DFT results

Crystal, Case, Functional, Remark, Result
"aniline adsorbed on Ru(0001), with a quarter layer of O in hcp hollows (2×2)", "non-dissociative adsorption, θ = 0.99 nm⁻²", vdW-DF2, not checked against measurements, adsorption energy (negative if bound) -1.25 eV
Ti(NMe2)4 adsorbed on bare monoclinic ZrO2(-111), "non-dissociative adsorption, θ = 0.75 nm⁻²", ωB97M-V//r2SCAN+rVV10, not checked against measurements, adsorption energy (negative if bound) -3.30 eV
ZrCl4 adsorbed on β-Si3N4(0001) with 6.0 F and 6.0 NH per nm², "coverage 0.67 per nm², intact", HSE06-D3//r2SCAN+rVV10, not checked against measurements, adsorption energy (negative if bound) -0.79 eV
"Ta(NMe2)5 adsorbed on hydroxylated rutile SnO2(110), with 4.7 terminal OH and 4.7 bridging OH per nm²", "non-dissociative adsorption, θ = 0.78 nm⁻²", HSE06-D3//r2SCAN+rVV10, "not checked against measurements; the program warned about an electronic state; the gap nearly closes, so it's sensitive to the cell and method; depends on the slab's thickness", adsorption energy (negative if bound) -0.90 eV
Al(CH₃)₂F on the Al-terminated (100) surface of RuAl, -, r2SCAN+rVV10//rev-vdW-DF2, the same calculation in rev-vdW-DF2 missed its lab check, "adsorption energy (negative if bound) -2.18 eV; formation energy (against Al(s), CH4(g), HF(g) and H2(g)) -2.17 eV"
"EtNH2 adsorbed on Si(100)-(2×1), with one Cl on each dimer atom", "non-dissociative adsorption, θ = 0.85 nm⁻²", rev-vdW-DF2//r2SCAN+rVV10, not checked against measurements, adsorption energy (negative if bound) -0.46 eV
HfCp(NMe2)3 adsorbed on amorphous SiO2 with 4.1 OH per nm², "non-dissociative adsorption, θ = 0.69 nm⁻²", ωB97M-V//r2SCAN+rVV10, "the same calculation in r2SCAN+rVV10 missed its lab check; one small patch, and a learned potential made the glass; the surface is metastable, as it has a lower form; at best metastable, as a reacted form is lower in r2SCAN+rVV10", adsorption energy (negative if bound) -1.29 eV
"adsorption system of C₂H₂ on hydroxylated Al₂O₃(0001) (α phase), 15.3 bridging OH nm^-2", "non-dissociative adsorption, θ = 0.73 nm⁻²", HSE06-D3//r2SCAN+rVV10, not checked against measurements, adsorption energy (negative if bound) -0.38 eV
F₂ on fluorinated monoclinic HfO₂(1̄11) with 18.3 F/nm², "non-dissociative adsorption, θ = 0.76 nm⁻²", RPBE-D3//r2SCAN+rVV10, "not checked against measurements; the surface is metastable, as it has a lower form; at best metastable, as a reacted form is lower in r2SCAN+rVV10", adsorption energy (negative if bound) -0.05 eV
SiO adsorbed on the Mo(110) surface, -, optB88-vdW//rev-vdW-DF2, the same calculation in rev-vdW-DF2 missed its lab check, "adsorption energy (negative if bound) -3.25 eV; formation energy (against H2O(g), SiH4(g) and H2(g)) -2.03 eV"
Ru(EtCp)2 adsorbed on bare Ni(111), "non-dissociative adsorption, θ = 1.20 nm⁻²", vdW-DF2, "the same calculation in r2SCAN+rVV10 missed its lab check; partly dissociated, with a bond stretched by over 18%", adsorption energy (negative if bound) -0.19 eV
AlH3(N(CH3)3) adsorbed on Al/Ni-terminated NiAl(110) precovered with 6.4 Cl per nm², in-plane cell area 0.94 nm², r2SCAN+rVV10//rev-vdW-DF2, "the same calculation in rev-vdW-DF2 missed its lab check on clean surfaces; the layer rearranges into a higher form than its reference, and a lower one may exist; the search may have missed a lower arrangement of the layer", adsorption energy (negative if bound) -3.01 eV; change in adsorption energy from the clean surface (positive if weaker) -0.67 eV